{"compound": "OH-terminated α-cristobalite SiO₂(101) with 4.9 single Si-OH groups per nm²", "system": "band of the torsion of OH bonded to Mo (the lower in wavenumber of 2 such; one mode per cell) at the reacting site after the step O-MoCl3(OH)* + H2O → O-MoCl2(OH)2* + HCl (earlier: MoCl5 binds at O-H and loses Cl as HCl, then H2O replaces the grafted group's Cl with OH, releasing HCl), 1.6 nm² per periodic cell", "method": "r²SCAN+rVV10", "remark": "such values missed their lab check in r2SCAN+rVV10; the product may have lower forms", "band position (harmonic approximation) [1/cm]": 495, "harmonic frequency of the deuterated isotopologue (D replacing H) [1/cm]": 377}
{"compound": "ZrB₂", "space_group": "P6/mmm, No. 191", "system": "Li impurity, chemical potentials bounded by the elemental phases or spontaneous vacancy formation, competing compounds not considered", "method": "r2SCAN meta-GGA", "remark": "this method missed its lab check; may not be converged with the cell's size; this route is in doubt", "activation energy for Zr-vacancy-mediated diffusion at equilibrium under Zr-rich conditions, referenced to the most stable site [eV]": 10.16, "equilibrium activation energy Q for diffusion via Zr vacancies in the B-rich limit, measured from its lowest-energy site [eV]": 6.96}